{"formula": "N4SrTa2", "sg": "P21/c, #14", "case": "gap: HSE06, wavelength: 193, period: 100, width: 30, height: 150", "xc": "an index that was given by hand", "remark": "with an index that was given by hand", "wire-grid extinction ratio at 193 nm [dB]": 56.7, "wire-grid transmittance at 193 nm [%]": 28, "film's refractive index n at 193 nm": 2.20, "film's extinction coefficient k at 193 nm": 1.18}